{"compound": "H-terminated Si0.5Ge0.5(100)-(2×1) (one H per dimer atom)", "system": "recoil ejection of Si from the surface, kick along the outward normal to the Si atom, which has 3 Si-Ge and 1 Si-Si bonds to the surface and lies 2.69 Å below the highest atom, 1.22 nm² cell at 0 K", "method": "r2SCAN", "mean length of its Si-Ge bonds to the surface before the kick [Å]": 2.40, "length of its Si-Si bond to the surface (before the kick) [Å]": 2.35}